Simulation summary

| crystal | symmetry | method | ΔH_mix relative to CuCl (F-43m) and AgCl (F-43m) [meV per atom] |
|---|---|---|---|
| CuAg3Cl4 | No. 215 | PBEsol | 1.491 |